Calculated properties

one Zr atom on free-standing graphene with a divacancy rebuilt as three pentagons and three heptagons
functional: HSE06+rVV10 on r2SCAN+rVV10 geometries
remark: the same calculation in r2SCAN+rVV10 missed its lab check; a lower state that displaces an atom of the sheet isn't counted
E_bind at the most favourable binding site, free-atom reference, positive when bound: 4.72 eV
relative energy of the deepest site (zero: adatom on pristine sheet): -2.72 eV